crystal & space group & case & method & result \\
\hline
CaRuCuSi$_2$ & #119 & (001)-plane biaxial strain: -1.5% & HSE06 hybrid DFT & near-Fermi-level density of states (DOS, window half-width ≈ 0.2 eV) 0.445 states/eV per atom \\
PS$_3$F & #7 & (100)-plane biaxial strain: +1.2% & rev-vdW-DF2 & hole effective mass (harmonic mean over directions) 1.139 mₑ; strain energy 0.421 meV per atom; mean in-plane stress σ$_∥$ (positive = tensile) 0.256 GPa \\
lithium barium orthosilicate & #121 & same cell size and shape as Li$_2$BaGeO$_4$ & HLE16 & calculated bandgap 6.5 eV \\
ordered In$_{0.75}$Al$_{0.25}$P$_{0.5}$Sb$_{0.5}$ & #115 & - & DFT-LDA & formation energy -0.2 eV per atom \\
VRh$_3$ & #221 & - & r2SCAN meta-GGA & single-crystal elastic constant C44 211.5 GPa; Voigt-Reuss-Hill Poisson ratio ν$_{VRH}$ 0.248; longitudinal wave velocity of the polycrystalline aggregate 6.741 km s⁻¹; S-wave velocity of the polycrystalline material 3.901 km s⁻¹; Θ$_D$ (elastic) 542.3 K \\
C$_5$H$_6$N$_2$O$_5$ & #2 & (001)-plane biaxial strain: -2.4% & r²SCAN+D3(BJ) & hole effective mass (harmonic mean over directions) 2.301 mₑ; strain energy 1.077 meV per atom; mean in-plane stress σ$_∥$ (positive = tensile) -0.791 GPa \\
RaP2O6 & P-31m & on the lattice of RaAs2O6 & HSE06 hybrid DFT & calculated bandgap 5.2 eV \\
Mn$_3$Se$_4$ & #176 & - & PET-OMat-S (machine-learned potential) & formation energy -0.4 eV per atom \\